DFT results

Crystal & Space group & System & Method & Remark & Magnetic moment [μB/atom] \\
\hline
Mo₄AlS₈(001) slab & I4̄m2 & t_film = 9.7 Å & DFT (LDA) & - & 0.0 \\
MnBiSe₂Br(010) slab & Pnma & t_film = 8.0 Å & r2SCAN+rVV10 & not the ground state & 1.0 \\
FeCo₅(101̄0) slab & P6̄2m & t_film = 14.8 Å & DFT (LDA) & - & 1.7 \\
HfRhSi & - & (100)-oriented film, approx. thickness 13 Å, Nb instead of the outermost Hf & HISS & - & 0.1 \\